crystal & case & functional & remark & Cl–Al bond length [Å] & length of the hydrogen bond accepted from oxygen, measured between H and the acceptor [Å] & z − z(top heavy atom of the adsorbate-free surface) [Å] \\
\hline
hydroxylated hexagonal La2O3(0001), with 10.0 OH per nm² & Cl atom (in AlClHO; bonded to Al; accepting an H bond from O) of the adsorbed product of the step O-AlMeCl* + H2O → O-AlCl(OH)* + CH4 (earlier: AlMe2Cl monomer binds at O-H and loses Me as CH4), coverage 0.83 per nm² & r2SCAN+rVV10 & one of several forms of this termination; the surface is metastable, as it has a lower form; the product may have lower forms & 2.20 & 2.56 & 2.2 \\